compound  space group  method  result
SeO2  Pmc21  r2SCAN, for one domain at 0 K  magnitude of the longitudinal piezoelectric coefficient d33 along c 22.0 pC/N
zinc-blende LiI  F-43m, #216  r2SCAN+rVV10, for one domain at 0 K  magnitude of the longitudinal piezoelectric coefficient d33 along c 0.0 pC/N
RbNa2Nb3O9 (rubidium sodium niobium oxide)  P3c1, #158  r2SCAN+rVV10, for one domain at 0 K  magnitude of the longitudinal piezoelectric coefficient d33 along c 13.7 pC/N
Rb4Nb3SbO12  R-3m, #166  a symmetry test for piezoelectricity  magnitude of the longitudinal piezoelectric coefficient d33 along c 0.0 pC/N; maximum electromechanical coupling coefficient k_t² 0.0 %; piezoelectric charge coefficient d33 along the direction of its maximum 0.0 pC/N; highest longitudinal piezoelectric stress constant 0.00 C/m2; largest transverse piezoelectric stress coefficient e31,f of a film clamped in plane 0.00 C/m2; piezoelectric voltage coefficient g33 along the direction of its maximum 0 mV m/N